DFT-r2SCAN predicts that Ac2AgO4 in I4/mmm has an interband ε2 (3 eV) of 0.23 and an interband ε2 (5 eV) of 1.7. DFT-r2SCAN predicts that RhCu2Zn6 in C2/m has an interband ε2 (3 eV) of 12 and an interband ε2 (5 eV) of 6.3. DFT-r2SCAN predicts that Ca₆MgGa₅ intermetallic in Cmmm, #65 has an interband ε2 (3 eV) of 8.1 and an interband ε2 (5 eV) of 4.2. DFT-r2SCAN gives Y₂Cu₂Au intermetallic in P4/mbm, #127 an interband ε2 (0.5 eV) of 92, an interband ε2 (0.75 eV) of 42, an interband ε2 (1 eV) of 22, an interband ε2 (1.25 eV) of 21, an interband ε2 (1.5 eV) of 18 and an interband ε2 (2 eV) of 11. DFT-r2SCAN gives the magnesium scandium sulfide MgSc₄S₅ in I4/m, #87 an interband ε2 (0.5 eV) of 59, an interband ε2 (0.75 eV) of 35, an interband ε2 (1 eV) of 11, an interband ε2 (1.25 eV) of 5.9, an interband ε2 (1.5 eV) of 3.9 and an interband ε2 (2 eV) of 2.0. DFT-r2SCAN gives the palladium copper germanide PdCu₅Ge₂ in Pbam, #55 an interband ε2 (0.5 eV) of 84, an interband ε2 (0.75 eV) of 43, an interband ε2 (1 eV) of 33, an interband ε2 (1.25 eV) of 26, an interband ε2 (1.5 eV) of 15 and an interband ε2 (2 eV) of 7.7. DFT-r2SCAN gives CaMn6Ge6 in P6/mmm an interband ε2 (0.5 eV) of 58, an interband ε2 (0.75 eV) of 32, an interband ε2 (1 eV) of 21, an interband ε2 (1.25 eV) of 19, an interband ε2 (1.5 eV) of 20 and an interband ε2 (2 eV) of 23. r2SCAN+rVV10 predicts that La₄As₂PTe in P2/m, #10 has an interband ε2 (0.5 eV) of 2.8, an interband ε2 (0.75 eV) of 0.51, an interband ε2 (1 eV) of 0.25, an interband ε2 (1.25 eV) of 0.62, an interband ε2 (1.5 eV) of 2.0 and an interband ε2 (2 eV) of 6.2. r2SCAN+U predicts that the strontium manganese scandium oxide Sr₂MnScO₆ in Fm-3m, #225 has an interband ε2 (3 eV) of 0.34 and an interband ε2 (5 eV) of 4.1. r2SCAN+rVV10 predicts that the gallium hafnium telluride GaHf₂Te₄ in C2/m, #12 has an interband ε2 (3 eV) of 7.2 and an interband ε2 (5 eV) of 12. DFT-r2SCAN gives Ca2NbPt3Ge4 in P-4m2 an interband ε2 (0.5 eV) of 61, an interband ε2 (0.75 eV) of 38, an interband ε2 (1 eV) of 27, an interband ε2 (1.25 eV) of 23, an interband ε2 (1.5 eV) of 23 and an interband ε2 (2 eV) of 20. DFT-r2SCAN predicts that Ti₂GaAl₃ intermetallic in Cmmm, #65 has an interband ε2 (0.5 eV) of 60, an interband ε2 (0.75 eV) of 47, an interband ε2 (1 eV) of 34, an interband ε2 (1.25 eV) of 25, an interband ε2 (1.5 eV) of 21 and an interband ε2 (2 eV) of 23.